Simulation summary

WC-type ZrSe (P-6m2, #187)
functional: DFT (r2SCAN)
net magnetic moment μ: 0.00 Bohr magnetons per atom